At the optB88-vdW//r²SCAN+rVV10 level, tricarbonyl(1,3-cyclohexadiene)ruthenium adsorbed on a full inhibitor layer of acetic acid (bound by AcOH + OH* → C2H3O2* + H2O; 3.4 per nm²) on OH-terminated amorphous SiO2 (4.1 OH nm⁻²) (surface cell area 1.45 nm²) (remark: not checked against measurements; one patch of a glass that a learned potential made; the slab has a lower form) shows a molecular adsorption energy (negative if bound) of -0.94 eV.